Calculated properties

LDA predicts that the (11-20) surface of Ag3Cu2Al2 (R3m) (4.2 Å film) (remark: doubtful: it includes the strain energy of another functional's geometry) has a specific surface energy of 1.4 J m⁻².
N12 gives the (10-10) surface of MoPd5 (P-62m) (16.5 Å film) (remark: doubtful: it includes the strain energy of another functional's geometry) a specific surface energy of 1.9 J m⁻².